We ran r2SCAN+rVV10 on BaSb2O6 (P-31m, trigonal) and found that its net magnetic moment is 0.00 μB per atom.
When SnLa2Sr (P4/mmm, tetragonal) is calculated with r2SCAN, the net magnetic moment is 0.34 μB per atom.
We ran r2SCAN+rVV10 on Nb3Te (Pm-3n) and found that its net magnetic moment is 0.00 μB per atom.
When beta-AgI (P6_3mc, hexagonal) is calculated with r2SCAN+rVV10, the net magnetic moment is 0.00 μB per atom.
We ran optB86b-vdW on InYTe3 (R3m, rhombohedral) and found that its net magnetic moment is 0.00 μB per atom.
We ran r2SCAN on Re2BaO8 (R3, rhombohedral) and found that its net magnetic moment is 0.00 μB per atom.
We ran r2SCAN+rVV10 on ZnCuKTe2 (I-4m2, tetragonal) and found that its net magnetic moment is 0.00 μB per atom.
When Nb2Ni3Ge (P63/mmc) is calculated with PBEsol, the net magnetic moment is 0.00 μB per atom.
We ran PBEsol on Zn6PtGe (Fm-3m, cubic) and found that its net magnetic moment is 0.00 μB per atom.
When Sn2LiNa5 (I-42d, tetragonal) is calculated with r2SCAN, the net magnetic moment is 0.00 μB per atom.
We ran r2SCAN+rVV10 on PbCsF3 (P4mm, tetragonal) and found that its net magnetic moment is 0.00 μB per atom.
We ran r2SCAN on AgSc3N (Pm-3m, cubic) and found that its net magnetic moment is 0.23 μB per atom.
We ran r2SCAN+rVV10 on Mo3O9·H2O (Cm) and found that its net magnetic moment is 0.00 μB per atom.
We ran r2SCAN+rVV10 on InBF4 (P4/nmm, tetragonal) and found that its net magnetic moment is 0.00 μB per atom.
When RhOCl (Pmmn, orthorhombic) is calculated with r2SCAN+D4, the net magnetic moment is 0.00 μB per atom.
We ran r2SCAN on SnScCs (P4/nmm, tetragonal) and found that its net magnetic moment is 0.00 μB per atom.
We ran HSE06 on Zn3AcN3 (P6_3/m, hexagonal) and found that its net magnetic moment is 0.00 μB per atom.
We ran r2SCAN on Ce2AsON (I-4m2, tetragonal) and found that its net magnetic moment is 0.00 μB per atom.
When AlNaSi2S6 (P3_2, trigonal) is calculated with r2SCAN, the net magnetic moment is 0.00 μB per atom.
When Rb3CN4Br (P1, triclinic) is calculated with r2SCAN, the net magnetic moment is 0.00 μB per atom.
When SbSeCl (P2_1/m, monoclinic) is calculated with r2SCAN+D4, the net magnetic moment is 0.00 μB per atom.
We ran PBEsol on LiBF4 (Pmn2_1, orthorhombic) and found that its net magnetic moment is 0.00 μB per atom.
When AlPdCa (Pbcm, orthorhombic) is calculated with r2SCAN, the net magnetic moment is 0.00 μB per atom.
We ran r2SCAN+rVV10 on Y10C4I11 (C2/m) and found that its net magnetic moment is 0.00 μB per atom.
We ran r2SCAN on CaCu2O2 (I41/amd) and found that its net magnetic moment is 0.00 μB per atom.
We ran r2SCAN on WSnO3F2 (P1, triclinic) and found that its net magnetic moment is 0.00 μB per atom.
We ran r2SCAN+rVV10 on KScS2O8 (P-3, trigonal) and found that its net magnetic moment is 0.00 μB per atom.
We ran r2SCAN+rVV10 on Al5AsO9 (P-3, trigonal) and found that its net magnetic moment is 0.00 μB per atom.
When InPd2Lu2 (P4/mbm, tetragonal) is calculated with r2SCAN, the net magnetic moment is 0.00 μB per atom.
We ran r2SCAN+rVV10 on In2CdTe4 (I4/m, tetragonal) and found that its net magnetic moment is 0.00 μB per atom.
When Pd2NaS3 (P6_3mc, hexagonal) is calculated with r2SCAN+rVV10, the net magnetic moment is 0.00 μB per atom.
We ran r2SCAN+rVV10 on Ga2BaGe2 (I4/mmm, tetragonal) and found that its net magnetic moment is 0.00 μB per atom.